According to DFT-r2SCAN, Cu₄La₃ (Cmcm, no. 63) has a modulus of rigidity (G) of 12 GPa and an elastic modulus of 35 GPa. According to DFT-PBEsol, Zn8Ti7SiN16 (P1) has a modulus of rigidity (G) of 61 GPa and an elastic modulus of 164 GPa. According to DFT-r2SCAN, Gd₂LaNi₉ (R3̄m, no. 166) has a modulus of rigidity (G) of 54 GPa and an elastic modulus of 143 GPa. According to DFT-r2SCAN, Cu3Au-type Mn₃Sb has a modulus of rigidity (G) of 43 GPa and an elastic modulus of 107 GPa. According to DFT-r2SCAN, Co₃Ga₄Mn (P4/mmm, no. 123) has a modulus of rigidity (G) of 73 GPa and an elastic modulus of 187 GPa. According to DFT-r2SCAN, Ni₃Sn₂Y (P6̄2m, no. 189) has a modulus of rigidity (G) of 40 GPa and an elastic modulus of 108 GPa. At the r2SCAN+rVV10 level, AlSb₃SiZn (Cm, no. 8) shows a modulus of rigidity (G) of 33 GPa and an elastic modulus of 83 GPa. At the r2SCAN+rVV10 level, KC₄ON₃H₂ (P2₁/c, no. 14) shows a modulus of rigidity (G) of 6 GPa and an elastic modulus of 18 GPa. According to DFT-r2SCAN, Li2Ta4O11 (R-3c) has a modulus of rigidity (G) of 53 GPa and an elastic modulus of 143 GPa. According to DFT-r2SCAN, CuMg2IrO6 (P21/c) has a modulus of rigidity (G) of 62 GPa and an elastic modulus of 161 GPa. According to r2SCAN+rVV10, CCoY (P4₂/mmc, no. 131) has a modulus of rigidity (G) of 69 GPa and an elastic modulus of 178 GPa. According to DFT-r2SCAN, Ir₁₆SbSi₁₅ (Cm, no. 8) has a modulus of rigidity (G) of 90 GPa and an elastic modulus of 237 GPa. According to r2SCAN+rVV10, Br₃CaIn (Cmcm, no. 63) has a modulus of rigidity (G) of 10 GPa and an elastic modulus of 27 GPa. At the DFT-r2SCAN level, Mn₂RuSi (F4̄3m, no. 216) shows a modulus of rigidity (G) of 57 GPa and an elastic modulus of 151 GPa. At the r2SCAN+U level, Ba3Ti3O8 (P-1) shows a modulus of rigidity (G) of 83 GPa and an elastic modulus of 206 GPa. According to r2SCAN+U, MgO₆Ti₃ (R3̄, no. 148) has a modulus of rigidity (G) of 90 GPa and an elastic modulus of 225 GPa. According to r2SCAN+rVV10, BaLaPd₂Sb₂ (P3̄m1, no. 164) has a modulus of rigidity (G) of 29 GPa and an elastic modulus of 77 GPa. According to DFT-r2SCAN, Zn5Al2S8 (I-4m2) has a modulus of rigidity (G) of 34 GPa and an elastic modulus of 87 GPa. According to r2SCAN+rVV10, STe₂Zn₃ (Cc, no. 9) has a modulus of rigidity (G) of 28 GPa and an elastic modulus of 73 GPa. At the DFT-r2SCAN level, AgSnY (P6₃mc, no. 186) shows a modulus of rigidity (G) of 46 GPa and an elastic modulus of 115 GPa. At the DFT-r2SCAN level, CuPt₃Zn₄ (I4/mmm, no. 139) shows a modulus of rigidity (G) of 63 GPa and an elastic modulus of 170 GPa. At the r2SCAN+U+rVV10 level, MnO₆Sn₂ (P4₂/mnm, no. 136) shows a modulus of rigidity (G) of 106 GPa and an elastic modulus of 274 GPa. At the DFT-r2SCAN level, NbRe₃Ta₄ (Pmmm, no. 47) shows a modulus of rigidity (G) of 126 GPa and an elastic modulus of 328 GPa. According to DFT-r2SCAN, Zr2Ni3Al5 (R3m) has a modulus of rigidity (G) of 92 GPa and an elastic modulus of 228 GPa.